* NdCdGa [P-62m]: r²SCAN Cd–Ga nearest-neighbor distance 2.84 angstrom, Nd–Ga nearest-neighbor distance 3.11 angstrom
* Ca2MnIr4Si3 [P-4m2]: r²SCAN Ir–Si nearest-neighbor distance 2.40 angstrom, Mn–Ir nearest-neighbor distance 2.46 angstrom, Ca–Ir nearest-neighbor distance 3.14 angstrom